Simulation summary

Ge(100)-(2×1), with one H on each dimer atom, etch step Br2(g) → Br (on a further H) + Br (on the site's own Ge and its neighbour Ge), with the surface's Ge-Ge (the named bond) and Ge-H parted, which frees HBr (the first reaction of Br2 near the Ge-Ge dimer bond of (*Ge)2(*GeH)GeBr), 1.28 nm² cell
functional: r2SCAN+rVV10
remark: not checked against measurements
adsorption energy before reaction (negative if bound): -0.43 eV
reaction energy (from the separated reactants to the product): -1.14 eV

fluorine-covered α-cristobalite SiO2(101) at 4.9 F atoms/nm², etch step (*O)SiF3 + ClF3(g) → *OClF2 + SiF4(g) (ClF3 breaking the last Si-O back bond; once the site has reacted with 2 HF), 1.63 nm² cell
functional: HSE06-D3(BJ)//r2SCAN+rVV10
remark: not checked against measurements
adsorption energy before reaction (negative if bound): -0.37 eV
reaction energy (from the separated reactants to the separated products, at the best site found): -0.58 eV